First-principles data

Formula  Symmetry  Functional  Remark  Result
LiPbNpO5  C2/c  r2SCAN shifted to the HSE06 gap  -  refractive index at 589 nm for light polarized at 52° to a 2.13; refractive index along the b axis at 589 nm 2.25; refractive index at 26° from [001] at a wavelength of 589 nm 2.29
YRh3Cu2  P6/mmm, no. 191  r2SCAN  metallic, and in good metals electrons carry most of the heat  B/G ratio 2.48; P-wave velocity VP 5.28 km/s; transverse elastic wave velocity vt 2.70 km/s; mean sound velocity vm 3.03 km/s; Debye temperature (ΘD) 359 K; minimum lattice thermal conductivity κ_min 0.94 W m-1 K-1
SrNi4Sn12  Im-3, no. 204  r2SCAN  -  C11 138 GPa; C12 43.5 GPa; C44 15.0 GPa
Y4In  I4/m, no. 87  r2SCAN  -  net magnetic moment μ 0.37 μ_B/atom
Y2Ru2CP2  C2/m, no. 12  r2SCAN  -  Y 4d contribution to N(EF) in states per eV per Y atom 0.65; Ru 4d contribution to N(EF) in states per eV per Ru atom 0.70; C 2p contribution to N(EF) in states per eV per C atom 0.22; P 3p contribution to N(EF) in states per eV per P atom 0.29
EuBe13  Fm-3c, no. 226  r2SCAN  -  zz component of the Eu electric-field-gradient tensor in its principal axis system 0.00 ×10²¹ V/m²
Rb2CaCeO4  P2/m, no. 10  r2SCAN  -  C11 150 GPa; C12 50.3 GPa; C13 32.9 GPa; C22 161 GPa; C23 36.1 GPa; C33 134 GPa
CrTiSnO6  P42nm  HSE06  -  calculated smallest direct band-gap energy Eg,dir 1.89 eV; calculated band gap with SOC 1.89 eV